Calculations on LuYCl3 [C2/m] with r2SCAN+rVV10 yield a ρ of 4.96 g/cm³, an energy relative to competing phases of -2 meV per atom and a cohesive energy of 4.75 eV/atom. With PBE, we obtain for NaIn<sub>2</sub>Sn [P4/mmm] a ρ of 5.81 g/cm³, an energy relative to competing phases of 15 meV per atom, a cohesive energy of 2.33 eV/atom and a DOS at the Fermi level of 0.39 per eV per atom. With r2SCAN, we obtain for CaMnPH [P4/nmm] a ρ of 3.34 g/cm³, an energy relative to competing phases of -85 meV per atom and a cohesive energy of 3.67 eV/atom. With r2SCAN, we obtain for LiBi(TeO3)2 [Pc] a ρ of 5.94 g/cm³, an energy relative to competing phases of 69 meV per atom and a cohesive energy of 3.84 eV/atom. Calculations on K<sub>3</sub>PtH<sub>6</sub> [I4/mmm] with r2SCAN yield a ρ of 3.38 g/cm³, an energy relative to competing phases of 25 meV per atom and a cohesive energy of 2.65 eV/atom. Calculations on Hg<sub>5</sub>Re<sub>2</sub>O<sub>10</sub> [P2<sub>1</sub>/c] with r2SCAN+rVV10 yield a ρ of 8.77 g/cm³, an energy relative to competing phases of -30 meV per atom and a cohesive energy of 3.98 eV/atom. With r2SCAN, we obtain for CaNiSn [Pnma] a ρ of 5.79 g/cm³, an energy relative to competing phases of 4 meV per atom, a cohesive energy of 3.83 eV/atom and a DOS at the Fermi level of 0.54 per eV per atom. With r2SCAN, we obtain for NaHgP [P6<sub>3</sub>/mmc] a ρ of 6.13 g/cm³, an energy relative to competing phases of 67 meV per atom, a cohesive energy of 1.93 eV/atom and a DOS at the Fermi level of 0.02 per eV per atom. With r2SCAN, we obtain for Zr<sub>3</sub>ReIn [I4mm] a ρ of 9.19 g/cm³ and a DOS at the Fermi level of 0.633 per eV per atom. Calculations on BNH<sub>2</sub> [R3m] with r2SCAN yield a ρ of 1.70 g/cm³, an energy relative to competing phases of 57 meV per atom and a cohesive energy of 4.55 eV/atom. In the lab, BNH2 (tetragonal, P41212) shows a density of 1.115 g/cm³ (115 K, calculated from lattice parameters). With r2SCAN+rVV10, we obtain for SiP2OF2 [P1] a ρ of 2.23 g/cm³ and a cohesive energy of 4.91 eV/atom. Calculations on Hf<sub>6</sub>N [R-3] with r2SCAN yield a ρ of 13.15 g/cm³, an energy relative to competing phases of -9 meV per atom, a cohesive energy of 6.75 eV/atom and a DOS at the Fermi level of 0.74 per eV per atom. Calculations on Cs<sub>2</sub>ZrO<sub>3</sub> [Cmcm] with r2SCAN yield a ρ of 5.15 g/cm³, an energy relative to competing phases of -70 meV per atom and a cohesive energy of 5.26 eV/atom. In experiments on it, the density is 5.2 g/cm³ (orthorhombic, theoretical (X-ray) density). With r2SCAN, we obtain for K<sub>2</sub>ZnOsO<sub>6</sub> [Fm-3m] a ρ of 5.77 g/cm³, an energy relative to competing phases of 64 meV per atom and a cohesive energy of 4.30 eV/atom. With r2SCAN+rVV10, we obtain for RbScS<sub>2</sub> [R-3m] a ρ of 3.37 g/cm³, an energy relative to competing phases of -60 meV per atom and a cohesive energy of 4.82 eV/atom. With r2SCAN, we obtain for H<sub>3</sub>SI [R3m] a ρ of 2.87 g/cm³, an energy relative to competing phases of -32 meV per atom and a cohesive energy of 2.38 eV/atom.